## trigonal yttrium bismuth indium oxide YBiIn$_2$O$_6$ (P$\bar{3}$m1), 1/1 superlattice
MACE-MPA-0 (machine-learned potential) results
mean atomic volume: 15.1 Å³ per atom

## Pd3Cd (P63/mmc)
PBEsol results
mean atomic volume: 15.5 Å³ per atom